Computed values

polar o-phase (Pca21) Hf<sub>0.5</sub>Zr<sub>0.5</sub>O<sub>2</sub> (101) film with 8 layers of metal ions and vacuum on both sides, polar axis c, Hf and Zr in alternate planes, with 3 HCl taken up on each face per 37 Å² cell by r2SCAN+rVV10 (remark: not checked against measurements; it may have no barrier to the lower form; only metastable) -> average cation–OH bond length for 2-fold coordinated OH on the negative polar surface 2.11 Å, mean Bader charge on OH bonded to 2 cations at the negative polar face -0.66 e, mean bond distance of H<sub>2</sub>O with 1 neighboring cation at the surface with negative polarization charge 2.28 Å, mean Bader charge of H<sub>2</sub>O ligands bound to 1 cation on the face at the negative end of the polarization 0.01 e